First-principles data

pristine monoclinic HfO2(-111), O atom (bonded to C and Si, and to Hf of the surface; one of 3 alike) of intact adsorbed Si(OEt)4, adsorbate coverage of 0.76 per nm²; r²SCAN on r²SCAN+rVV10 geometries; Bader charge of O (ground state) -1.36 e; Bader charge of O (with the core hole, counting its charge) -0.80 e; adsorbate's gain of Bader electrons with the core hole (which overstates the charge transfer) 0.17; range of the initial-state O 1s shifts over the like atoms (highest less lowest) 0.30 eV
HfZrO4 (space group Pc), Ta on Hf's site next to a vacancy of Hf, polar orthorhombic phase, Hf and Zr in alternate (001) planes, charge -1; r2SCAN meta-GGA; Bader charge of O (one atom 3.8 Å from the defect's centre) -1.31 e; Bader charge of Hf (one atom 4.1 Å from the defect's centre) 2.65 e; Bader charge of O (one atom 4.8 Å from the defect's centre) -1.32 e; Bader charge of Zr (one atom 4.9 Å from the defect's centre) 2.64 e; Bader charge of Hf (one atom 5.6 Å from the defect's centre) 2.61 e
clean (111) surface of Cu2O, surface O atom (bonded to 3 Cu, and to Si of the adsorbate; level with the adsorbate-free surface's top heavy atom) beside reacted SiHCl3 (split into Cl2HSi (on Cu and O) and Cl (on Cu)), adsorbate coverage of 0.81 per nm²; r²SCAN on r²SCAN+rVV10 geometries (remark: another termination may be more stable; the surface is metastable, as it has a lower form; includes a rearrangement of the slab; other products may be lower); Bader charge of O (ground state) -1.43 e; Bader charge of O (with the core hole, counting its charge) -0.90 e
(0001) face of hexagonal-phase La2O3 after hydroxylation, with OH at an areal density of 10.0 nm⁻², surface O atom (bonded to H and 2 La, and to Si of the adsorbate; donating an H bond to O; 0.2 Å above the adsorbate-free surface's top heavy atom) beside the adsorbed product of the step O-H* + Si2Cl6 → O-Si(SiCl3)Cl2* + HCl (SiCl3 = trichlorosilyl), adsorbate coverage of 0.83 per nm²; r²SCAN on r²SCAN+rVV10 geometries (remark: one of several forms of this termination; the surface is metastable, as it has a lower form; the product may have lower forms; a little less sure, as it converged slowly); Bader charge of O (with the core hole, counting its charge) -0.94 e
hydroxylated α-Al2O3(0001), with 15.3 bridging OH per nm², surface O atom (bonded to 2 Al, and to Al of the adsorbate; accepting an H bond from O; level with the adsorbate-free surface's top heavy atom) beside the adsorbed product of the step O-AlMe2* + O → O-AlMe(CH2)* + OH (earlier: AlMe3 monomer binds at O-H and loses Me as CH4), coverage 0.73 per nm²; r²SCAN on r²SCAN+rVV10 geometries (remark: the product may have lower forms); Bader charge of O (ground state) -1.65 e; Bader charge of O (with the core hole, counting its charge) -0.93 e
m-ZrO2, complex of an aluminum-for-zirconium substitution and a carbon-for-oxygen substitution, q = +1, 3-fold coordinated O site, host O–Zr bond lengths 2.05–2.16 Å; r2SCAN meta-GGA; Bader charge of O (mean over 2 atoms 3.1 Å from the defect's centre) -1.31 e; Bader charge of Zr (one atom 3.3 Å from the defect's centre) 2.62 e; Bader charge of O (mean over 2 atoms 3.4 Å from the defect's centre) -1.33 e; Bader charge of O (one atom 3.5 Å from the defect's centre) -1.38 e; Bader charge of Zr (mean over 2 atoms 3.7 Å from the defect's centre) 2.67 e; Bader charge of O (one atom 4.3 Å from the defect's centre) -1.31 e
rutile GeO2 (space group P42/mnm), Si on Ge's site next to Si on Ge's site, charge 0; r2SCAN meta-GGA; Bader charge of O (one atom 3.5 Å from the defect's centre) -1.39 e; Bader charge of Ge (one atom 3.9 Å from the defect's centre) 2.57 e; Bader charge of Ge (one atom 4.7 Å from the defect's centre) 2.58 e
(10-10) surface of GaN with one NH2 group bound to each outermost gallium atom and one hydrogen atom to each outermost nitrogen atom, O atom (in C5H7O2, which has no bond to the surface; bonded to C; accepting 3 H bonds from N; one of 2 alike) of reacted acetylacetone (enol) (split into C5H7O2 (with no bond to the surface) and H (on N)), adsorbate coverage of 1.01 per nm²; r²SCAN on r²SCAN+rVV10 geometries (remark: other products may be lower); Bader charge of O (ground state) -1.23 e; Bader charge of O (with the core hole, counting its charge) -0.74 e; adsorbate's gain of Bader electrons with the core hole (which overstates the charge transfer) 0.11; range of the initial-state O 1s shifts over the like atoms (highest less lowest) 0.07 eV
H/Si(100)-(2×1) (1 ML, one H per dimer atom), O atom (in C2HCoO2; bonded to C; one of 2 alike) of the adsorbed product of the step Si-H* + CoCp(CO)2 → Si-Co(CO)2* + CpH, adsorbate coverage of 0.85 per nm²; r²SCAN on r²SCAN+rVV10 geometries (remark: the product may have lower forms); Bader charge of O (ground state) -1.16 e; Bader charge of O (with the core hole, counting its charge) -0.69 e; adsorbate's gain of Bader electrons with the core hole (which overstates the charge transfer) 0.53
pristine Pt(111), O atom (in OH; bonded to H, and to 2 Pt of the surface) of the adsorbed product of the step H2O → OH* + H* (H2O dissociates at a bond to H), adsorbate coverage of 0.94 per nm²; r²SCAN on r²SCAN+rVV10 geometries (remark: the program warned about the relaxation's electronic state; the product may have lower forms); Bader charge of O (ground state) -0.98 e; Bader charge of O (with the core hole, counting its charge) -0.77 e; adsorbate's gain of Bader electrons with the core hole (which overstates the charge transfer) 0.61
(101)-oriented α-cristobalite SiO2 with a single-silanol surface concentration of 4.9 × 10¹⁴ cm⁻², O atom (in ClOV; bonded to V; accepting an H bond from O) of the adsorbed product of the step O-VOCl2* + H → O-VOCl* + HCl (earlier: VOCl3 binds at O-H and loses Cl as HCl), adsorbate coverage of 0.61 per nm²; r²SCAN on r²SCAN+rVV10 geometries (remark: the product may have lower forms); Bader charge of O (ground state) -0.85 e; Bader charge of O (with the core hole, counting its charge) -0.53 e; adsorbate's gain of Bader electrons with the core hole (which overstates the charge transfer) 0.34
amorphous InGaZnO4 with a surface OH density of 6.9 nm⁻², surface O atom (bonded to Zn and Ga, and to Al of the adsorbate; 1.0 Å below the adsorbate-free surface's top heavy atom) beside the adsorbed product of the step O-H* + O-AlMe(OiPr)* → (O)2Al(OiPr)* + CH4 (earlier: AlMe2(OiPr) monomer binds at O-H and loses Me as CH4), adsorbate coverage of 0.86 per nm²; r²SCAN on r²SCAN+rVV10 geometries (remark: one small patch, and a learned potential made the glass; the surface is metastable, as it has a lower form; the product may have lower forms); Bader charge of O (ground state) -1.43 e; Bader charge of O (with the core hole, counting its charge) -0.83 e
β-Ga2O3 (space group C2/m, #12), complex of a beryllium-for-gallium substitution and a hafnium-for-gallium substitution, Ga site (6 × O, 1.94–2.08 Å) + Ga site (4 × O, 1.84–1.87 Å), q = 0; r2SCAN meta-GGA; Bader charge of O (one atom 0.9 Å from the defect's centre) -1.38 e; Bader charge of O (one atom 1.9 Å from the defect's centre) -1.40 e; Bader charge of O (one atom 2.4 Å from the defect's centre) -1.31 e; Bader charge of O (one atom 2.5 Å from the defect's centre) -1.30 e; Bader charge of Ga (one atom 2.7 Å from the defect's centre, the lower in value of 2 sorts there) 1.91 e; Bader charge of Ga (one atom 2.7 Å from the defect's centre, the higher in value of 2 sorts there) 1.99 e
hydroxylated wurtzite ZnO(0001), with 5.6 bridging OH per nm², O atom (in CH3O; bonded to C, and to 3 Zn of the surface) of the adsorbed product of the step OH* + MeOH → OMe* + H2O, coverage 0.92 per nm²; r²SCAN on r²SCAN+rVV10 geometries (remark: the slab has an unscreened polarization field; the product may have lower forms); Bader charge of O (ground state) -1.21 e; Bader charge of O (with the core hole, counting its charge) -0.74 e; adsorbate's gain of Bader electrons with the core hole (which overstates the charge transfer) 0.30
HfSiO4 (space group I4_1/amd, #141), complex of an yttrium-for-hafnium substitution and the oxygen vacancy, q = -1; r2SCAN meta-GGA; Bader charge of O (one atom 2.2 Å from the defect's centre) -1.51 e; Bader charge of Si (one atom 2.3 Å from the defect's centre) 1.84 e; Bader charge of O (mean over 2 atoms 2.4 Å from the defect's centre) -1.51 e; Bader charge of O (mean over 2 atoms 2.5 Å from the defect's centre) -1.51 e; Bader charge of Hf (one atom 2.9 Å from the defect's centre) 2.64 e; Bader charge of Si (one atom 3.0 Å from the defect's centre) 3.19 e
(0001) face of AlN with three quarters of its outermost aluminum atoms bound to OH and the remainder to H2O, surface O atom (bonded to Al, and to Si of the adsorbate; level with the adsorbate-free surface's top heavy atom) beside intact adsorbed SiH2Cl2, adsorbate coverage of 1.00 per nm²; r²SCAN on r²SCAN+rVV10 geometries (remark: the slab has an unscreened polarization field; the surface is metastable, as it has a lower form; at best metastable, as a reacted form is lower; a bond of the surface opens); Bader charge of O (ground state) -1.65 e; Bader charge of O (with the core hole, counting its charge) -0.93 e
W(110)/a-HfO2/W(110) MIM structure with 6.2 added oxygen atoms per nm², O atom (bonded to 2 W at 2.14 to 2.15 Å and 2 Hf at 2.26 to 2.40 Å; 3.1 Å from the defect's centre; 1.5 Å into the amorphous HfO2 from the electrode's outer plane) at N on O's site (1.3 Å outside the electrode's outer plane) in a stack; r2SCAN meta-GGA (remark: one small model of the interface; the stack has a lower, rebuilt form); Bader charge of O (ground state) -1.30 e; gain of electrons on the atom with a core hole (in the bands within about 1 eV of the Fermi level) -0.02
zircon-type ZrSiO4, complex of a phosphorus-for-silicon substitution and interstitial hydrogen, charge -2, atom: O with 1 P at 1.81 Å and 2 Zr at 2.05 Å, 1.8 Å from the defect; r2SCAN meta-GGA; Bader charge of O (ground state) -1.32 e; change in the Bader charge of O (from the perfect crystal) 0.16 e
pristine Cu(111), O atom (bonded to C and Si; one of 2 alike) of intact adsorbed Si(OMe)4, adsorbate coverage of 1.14 per nm²; r²SCAN on r²SCAN+rVV10 geometries (remark: the hole is probably overscreened in this small cell); Bader charge of O (with the core hole, counting its charge) -0.79 e; adsorbate's gain of Bader electrons with the core hole (which overstates the charge transfer) 0.39
NH2-, OH- and NH-terminated amorphous Si2N2O (1.7, 3.4 and 3.4 per nm², respectively), surface O atom (bonded to Si, and to Hf of the adsorbate; accepting an H bond from N; 0.3 Å below the adsorbate-free surface's top heavy atom) beside intact adsorbed HfI4, adsorbate coverage of 0.85 per nm²; r²SCAN on r²SCAN+rVV10 geometries (remark: one small patch, and a learned potential made the glass; the surface is metastable, as it has a lower form; a bond of the surface opens); Bader charge of O (ground state) -1.50 e; Bader charge of O (with the core hole, counting its charge) -0.88 e
pristine Ta(110), O atom (in CH2O; bonded to C, and to 2 Ta of the surface) of the adsorbed product of the step OMe* → H2C=O* + H* (earlier: OMe is adsorbed alone), adsorbate coverage of 0.81 per nm²; r²SCAN on r²SCAN+rVV10 geometries (remark: the product may have lower forms); Bader charge of O (ground state) -1.17 e; Bader charge of O (with the core hole, counting its charge) -0.76 e; adsorbate's gain of Bader electrons with the core hole (which overstates the charge transfer) 0.60